Simulation summary

compound  symmetry  case  theory  remark  result
a free-standing (001) film of 6 cation layers cut from monoclinic (P21/c) Hf0.5Zr0.5O2  -  Hf and Zr in alternate planes, 2×1 cell, bare, doped with 2 In for Hf and 1 O vacancy per 53 Å² cell, dopants in the middle layers  r2SCAN on r2SCAN+rVV10 geometries  not checked against measurements; its sign can depend on which middle layer the dopants took  change in vacuum level difference upon doping (initially higher-E_vac face minus initially lower-E_vac face) -0.32 eV
ordered Hf0.5Zr0.5O2  Pc, No. 7  Hf-site Sc paired with Hf-site Y, polar orthorhombic phase, Hf and Zr in alternate (001) planes, charge 0, atom: Y with 7 O at 2.16 to 2.35 Å, part of the defect  HSE06 ΔSCF on r2SCAN geometries  such values missed their lab check, which had only other elements  Y 3d core-level binding energy shift relative to substitutional Y on the Hf site in charge state -1 -0.05 eV
cubic GaP  -  Ga monovacancy, net magnetization 2 μB (q = -1), 1 μB (q = -2)  DD-r2SCAN  such values missed their lab check  emission linewidth at 0 K for hole capture by the -2 charge state 0.12 eV
unsupported 6-cation-layer slab model of the rutile (P42/mnm) GeO2 (101) surface  -  2×1 slab, +2 O (as peroxide) per surface per 46 Å² cell  PBEsol on r2SCAN+rVV10 geometries  not checked against measurements  surface formation energy (mean of both faces, relative to the crystal and free O2 at 0 K) 1.92 J/m2; E − E(bulk P42/mnm rutile + free O2) at 0 K 461.7 meV per cation; peroxide formation energy per added O, referenced to the clean slab and O2 (negative = exothermic) 0.446 eV; abs. face-to-face vacuum-level offset 0.00 eV
aqueous cleavage of the Ge-O bond of GeH(GeH3)2-OH (a cluster model of germanium) by F⁻  -  3 additional explicit water molecules, 1 M etchant, associative mechanism  ωB97M-V/SMD//B3LYP-D4  this method missed its lab check  free energy of the adduct intermediate relative to the isolated reactants at 25 °C 47.0 kJ/mol; G(TS2) − ΣG(isolated reactants) for Ge–O bond breaking with 2 H transfers at 25 °C 85.5 kJ/mol; ΔGPC relative to isolated reactants (T = 25 °C) 76.9 kJ/mol
wurtzite GaN  P63mc  Be on Ga's site next to Ca on Ga's site, net spin 1 μB at charge -1 and 0 μB at charge -2  r2SCAN  the pair isn't bound at some charges  ΔQ in the one-dimensional configuration coordinate diagram (-1/-2) 1.59 amu^½ Å; maximum atomic displacement between charge states -1 and -2 0.13 Å
CH3 adsorbed on Al/Ni-terminated NiAl(110) precovered with 3.7 (Cp) per nm²  -  1.64 nm² cell  r2SCAN+rVV10//rev-vdW-DF2  the same calculation in rev-vdW-DF2 missed its lab check on clean surfaces; the clean surface's cell may differ in width  change in adsorbate binding energy from the clean surface (positive = weakened, negative = strengthened) 0.12 eV
Ru(dmpd)2 adsorbed on Ru(0001)  -  dmpd: 2,4-dimethylpentadienyl  detailed balance with unit sticking on r2SCAN+rVV10//rev-vdW-DF2  the same calculation in rev-vdW-DF2 missed its lab check on binding energies  log10(k_des/s⁻¹) at 200 °C -3.9; log10(k_des/s⁻¹) at 300 °C -0.2; log10(k_des/s⁻¹) at 400 °C 2.4
oxidation of the Ga–P bond in GaP (modeled as the cluster Ga(OH)2(H2O)-PH2) by H2O2 together with H3O⁺ in water  -  stepwise oxidation mechanism, with 3 additional explicit waters, etchant as a preformed complex at 1 M  LC-ωPBE-D3(BJ)/SMD//B3LYP-D4  this method missed its lab check; the change with temperature is unreliable; the metal has fewer neighbors than in many solids, so may react far more easily than its film; the metal may hold too few waters; ωB97M-V's barriers on metals are below measured ones  base-10 logarithm of the per-bond Eyring rate in s⁻¹ at 80 °C and a pre-associated etchant concentration of 1 mol L⁻¹ -4.4
reaction CCCH2CH2CHO* + O* → CCCH2CH2CO* + OH* on the Ir(100) surface  -  -  optB88-vdW//rev-vdW-DF2  not checked against measurements  reaction energy for separately adsorbed reactants and products -0.77 eV
cleavage of the Ta–O bond by HF in water for the TaO(OH)2-OTaO(OH)2 cluster model of Ta2O5  -  2 additional explicit water molecules, 1 M etchant, pathway in which the metal first binds the incoming group  r2SCAN-D4/SMD//B3LYP-D4  this method missed its lab check; the change with temperature is unreliable; the vibrations don't confirm a saddle; the metal has fewer neighbors than in many solids, so may react far more easily than its film; the metal may hold too few waters; ωB97M-V's barriers on metals are below measured ones; forms with a further bridge, which can be much lower, were left out  log10 of the Eyring rate constant per bond (s⁻¹) at 80 °C and 1 M etchant 3.1
monoclinic (P21/c) ZrO2 with C on 3.12% of the anion sites and compensating vacancies on 3.12% of the O sites  -  stress-free, Zr32C2O60 cell  HSE06 on r2SCAN+rVV10 geometries  not checked against measurements  energy difference from the polar Pca2_1 phase, E − E(Pca2_1) -56.5 meV per formula unit
one oxygen atom introduced into the amorphous Ru80P20 structure  -  in one cell, at the highest saddle of the easiest endless path, with nearby atoms Ru 1.95, Ru 2.00, Ru 2.03, Ru 2.06 Å away  r2SCAN  a learned potential made the glass  ωim of O in the fixed host, lowest of three modes 144 1/cm; median of the three oxygen vibration frequencies in the frozen-host approximation 419 1/cm; O vibrational frequency (frozen host, highest of three modes) 601 1/cm
hydroxylated monoclinic HfO2(001), with 7.6 bridging OH per nm²  -  ordered monolayer of the silanetriol C10H7F17O3Si (O-H* + R-Si(OH)3 → O-Si(OH)2R* + H2O, R = 1H,1H,2H,2H-perfluorodecyl), 2.53 molecules per nm², 2 per cell  rev-vdW-DF2  the silanes aren't cross-linked  total number of gauche linkages in the tails 0 per cell; average number of bonds formed with the substrate 2.5 per molecule; mean bond length between adsorbate Si and surface O 1.74 Å; mean bond length between adsorbate O and surface Hf 2.33 Å
the reaction CH2CNH* → CH2CN* + H* on Ni/Si-terminated NiSi(010) (axes b < a < c)  -  -  optB88-vdW//rev-vdW-DF2  not checked against measurements  reaction energy for separately adsorbed reactants and products 0.33 eV
Y-doped orthorhombic Pbcn HfO2 with 6.25% of cation sites doped and charge-compensating O vacancies on 1.56% of O sites  -  film constrained in plane to the (001) net of the polar phase, biaxially strained by -3%, own lowest-energy orientation, alloy modeled by one Hf30Y2O63 SQS  HSE06 on r2SCAN+rVV10 geometries  not checked against measurements  highest occupied level relative to that of the polar Pca2_1 film, aligned at the anions -0.35 eV; conduction band edge relative to that of the polar Pca21 film, with levels aligned at the anions -0.36 eV
reaction Rh(EtCp)(cod)* + O* → Rh(EtCp)* + cyclo[CH(O)CH2CH2CHCHCH2CH2CH]* on Rh(211) precovered with 7.9 O per nm²  -  1.78 nm² cell, cod: 1,5-cyclooctadiene  RPBE//rev-vdW-DF2  the barrier may be too high, as the path starts above the reactants' lowest state; the layer rearranges into a higher form than its reference, and a lower one may exist; the clean surface was searched harder than the layer; only an estimate, as no saddle converged; it binds differently on the clean surface; the clean surface's cell may differ in width; the clean surface's value is doubtful  transition-state destabilization relative to the clean surface, both energies referenced to the gas (positive = less stable) 1.03 eV
Fe on Ga's site with added H near the interface of Si3N4 on the polar faces of GaN  -  distance from interface 1 3.2 Å, within GaN, (0001) Ga-face in contact with Si3N4  HSE06  one site in one model; one charge is only metastable; its depth differs with its charge; not checked against measurements  thermodynamic charge transition level ε(0/-1) referenced to the GaN valence band maximum 3.87 eV
HfO4Si  I41/amd, No. 141  Hf-site Fe, charge -2, spin 2, about D2d symmetry, nucleus: Fe with 8 O at 2.16 to 2.39 Å, part of the defect and with the most spin  HSE06  -  atomic spin population (Voronoi partitioning) 3.769 electrons; s contribution to the site's PAW-sphere spin magnetisation 0.013 electrons; site-projected net spin of p character (PAW sphere) 0.012 electrons; integrated d spin density inside the atomic PAW sphere 3.700 electrons
atomic H adsorbed on Al-terminated γ-TiAl(110) precovered with 15.3 Al per nm²  -  1.37 nm² cell  rev-vdW-DF2  -  minimum adsorbate–surface H–Al distance 1.60 Å
reaction Hf(CH3)(NH2)Cp2* + H* → Hf(NH2)Cp2* + CH4* on Hf/N-terminated HfN(100)  -  -  harmonic transition-state theory on r2SCAN+rVV10//rev-vdW-DF2  the same calculation in rev-vdW-DF2 missed its lab check on barriers  log10(kf/s⁻¹) at 200 °C, per site at unit coverages -10.0; log10(kf/s⁻¹) at 300 °C, per site at unit coverages -5.9; log10(kf/s⁻¹) at 400 °C, per site at unit coverages -3.0; log10(k_rev/s⁻¹) at 300 °C, per site at unit coverages -6.9
shorted thin-film capacitor of wurtzite-structured Al0.67Sc0.33N(0001) with Ti-terminated TiN(111) as top and bottom electrodes  -  8 cation planes thick, ordered alloy with zigzag chains of the rarer cation, rock-salt TiN strained to fit the film, single domain, with 1/3 F added for each outermost cation at its top interface  PBEsol on r2SCAN+rVV10 geometries  not checked against measurements; the electrode is strained by up to 5.6%; an interface reacted; a band edge is near the Fermi level in r2SCAN+rVV10, so carriers may spill into the film; such voltages were far off in lab checks, mostly with the wrong sign  V_built-in (top-electrode minus bottom-electrode electron barrier, zero electric displacement) -0.39 V
amorphous ternary oxide containing indium and zinc in a mole ratio of 1 to 5  -  Zn atom (bonded to 4 O at 1.94 to 2.03 Å), quenched sample no. 3, free of defects  r2SCAN with semicore states  such values missed their lab check; a learned potential made the glass  ⁶⁷Zn C_Q 11.0 MHz
diamond (C)  -  nitrogen–vacancy centre, net magnetization 2 μB (q = -1), 1 μB (q = -2)  DD-r2SCAN  -  (-1/-2) defect level above the top of the valence band 5.08 eV; (-1/-2) defect level below the bottom of the conduction band 0.51 eV